1. ordered Ag2ZnIn0.5Ga0.5 [Cmmm], +1.5% [001] uniaxial strain: DFT-r2SCAN (remark: without LO-TO splitting) maximum zone-center phonon frequency (no LO-TO splitting) 170 1/cm
2. ordered Y2In0.5Al0.5 [P-6m2]: PET-OMat-S (machine-learned potential) (remark: without LO-TO splitting) maximum zone-center phonon frequency (no LO-TO splitting) 223 1/cm
3. Tl3PS3 [R3m]: DFT-r2SCAN (remark: without LO-TO splitting) maximum zone-center phonon frequency (no LO-TO splitting) 437 1/cm
4. CsNaSeF6 [P312], -1% biaxial strain in the (0001) plane: DFT-r2SCAN (remark: without LO-TO splitting) maximum zone-center phonon frequency (no LO-TO splitting) 527 1/cm
5. ZnPt5 [C2/m]: DFT-PBEsol (remark: without LO-TO splitting) maximum zone-center phonon frequency (no LO-TO splitting) 201 1/cm
6. SrLiSF [P4/nmm]: DFT-PBEsol (remark: without LO-TO splitting) maximum zone-center phonon frequency (no LO-TO splitting) 465 1/cm
7. Cd2BiSbO6 [R-3]: HISS (remark: without LO-TO splitting) maximum zone-center phonon frequency (no LO-TO splitting) 731 1/cm
8. Ta2Ru [I4/mmm]: PET-OMAD-S (machine-learned potential) (remark: without LO-TO splitting) maximum zone-center phonon frequency (no LO-TO splitting) 193 1/cm